First-principles data

## tetragonal Co4 La3 Lu1 Si4 (I4mm)
r²SCAN results
theoretical bandgap: 0.00 eV

## L12 MnPt3 (Pm-3m), biaxial ε_∥ = -1%, (111) plane
r²SCAN results
theoretical bandgap: 0.00 eV

## tetragonal Ga2 Se1 Si1 (I-42d), biaxial ε_∥ = -0.5%, (100) plane
HSE06 results
theoretical bandgap: 1.75 eV

## tetragonal Nb3 W5 (P-4m2), same cell size and shape as W5Mo3
HSE06 results
theoretical bandgap: 0.00 eV